First-principles data

ωB97M-V//ωB97X-D3(BJ) gives gaseous SiCl2(OH)2 (name: dichlorodihydroxysilane) a Cl 3p contribution to the hole orbital after ionisation without geometry relaxation of 90 %, an O 2p contribution to the hole orbital after ionisation without geometry relaxation of 10 % and a root-mean-square orbital radius r_rms of the electron removed by vertical ionization of 2.0 Å.
ωB97M-V//ωB97X-D3(BJ) gives gaseous GaHFCl (name: chlorofluorohydridogallium) a Cl 3p contribution to the hole orbital after ionisation without geometry relaxation of 84 %, a H 1s contribution to the hole orbital after ionisation without geometry relaxation of 9 % and a root-mean-square orbital radius r_rms of the electron removed by vertical ionization of 1.6 Å.
ωB97M-V//ωB97X-D3(BJ) gives gaseous GeCl(OH)3 (name: chlorotrihydroxygermane) a Cl 3p contribution to the hole orbital after ionisation without geometry relaxation of 67 %, an O 2p contribution to the hole orbital after ionisation without geometry relaxation of 32 % and a root-mean-square orbital radius r_rms of the electron removed by vertical ionization of 1.9 Å.
ωB97M-V//ωB97X-D3(BJ) gives gaseous GeH3Cl (name: chlorogermane) a Cl 3p contribution to the hole orbital after ionisation without geometry relaxation of 76 %, a H 1s contribution to the hole orbital after ionisation without geometry relaxation of 19 % and a root-mean-square orbital radius r_rms of the electron removed by vertical ionization of 1.7 Å.